r²SCAN on r²SCAN+rVV10 geometries predicts that reacted hexafluoroacetylacetone (enol) (split into C5HF6O2 (on Y) and H (on O)) on surface-hydroxylated bixbyite-structured Y₂O₃(111) bearing 3.1 bridge-bonded OH per nm² (coverage 0.52 × 10¹⁴ cm⁻²) (remark: other products may be lower) has a vacuum-level shift upon adsorption (vs. the adsorbate-free surface) of 0.39 eV. r²SCAN on r²SCAN+rVV10 geometries gives the adsorbed product of the step OH* + MeOH → OMe* + H2O on hydroxyl-covered β-Ga₂O₃(010) slab with 5.8 terminal and 5.8 bridging OH per nm² of surface (coverage 0.73 × 10¹⁴ cm⁻²) (remark: the product may have lower forms) a vacuum-level shift upon adsorption (vs. the adsorbate-free surface) of -0.11 eV. r²SCAN on r²SCAN+rVV10 geometries predicts that intact adsorbed SiH2(NMe2)2 on (101) surface of α-cristobalite SiO₂ with a single-silanol density of 4.9 nm⁻² (coverage 0.61 × 10¹⁴ cm⁻²) has a vacuum-level shift upon adsorption (vs. the adsorbate-free surface) of -0.83 eV. r²SCAN on r²SCAN+rVV10 geometries predicts that intact adsorbed ZnEt2 on clean monoclinic HfO₂(001) surface (coverage 0.95 × 10¹⁴ cm⁻²) (remark: the surface is metastable, as it has a lower form) has a vacuum-level shift upon adsorption (vs. the adsorbate-free surface) of -0.74 eV. r²SCAN on r²SCAN+rVV10 geometries gives intact adsorbed Mo(CO)6 on clean AlN(10-10) surface (coverage 1.08 × 10¹⁴ cm⁻²) (remark: a bond of the surface opens) a vacuum-level shift upon adsorption (vs. the adsorbate-free surface) of 1.18 eV. r²SCAN on r²SCAN+rVV10 geometries predicts that reacted XeF2 (split into Xe (with no bond to the surface) and 2 × F (on Ge)) on Ge(100)-(2×1), with one OH and one H on each dimer, and every OH on the same side of the row (coverage 0.78 per nm²) (remark: other products may be lower) has a vacuum-level shift upon adsorption (vs. the adsorbate-free surface) of 0.26 eV. r²SCAN on r²SCAN+rVV10 geometries gives intact adsorbed benzotriazole on clean monoclinic ZrO₂(-111) surface (coverage 0.75 × 10¹⁴ cm⁻²) a vacuum-level shift upon adsorption (vs. the adsorbate-free surface) of -1.22 eV. r²SCAN on r²SCAN+rVV10 geometries predicts that intact adsorbed acetic acid on hydroxylated hexagonal La2O3(0001), with 10.0 OH per nm² (coverage 0.83 per nm²) (remark: one of several forms of this termination; the surface is metastable, as it has a lower form; at best metastable, as a reacted form is lower; a bond of the surface opens) has a vacuum-level shift upon adsorption (vs. the adsorbate-free surface) of 0.37 eV. r²SCAN on r²SCAN+rVV10 geometries predicts that intact adsorbed SiMe2(NMe2)2 on hydroxylated α-Al₂O₃(0001) termination with 15.3 μ-OH/nm² (coverage 0.73 × 10¹⁴ cm⁻²) has a vacuum-level shift upon adsorption (vs. the adsorbate-free surface) of -0.21 eV. r²SCAN on r²SCAN+rVV10 geometries gives intact adsorbed AlMe3 on Si(100)-(2×1), with one NH2 and one H on each dimer, and every NH2 on the same side of the row (coverage 0.85 per nm²) a vacuum-level shift upon adsorption (vs. the adsorbate-free surface) of 0.76 eV.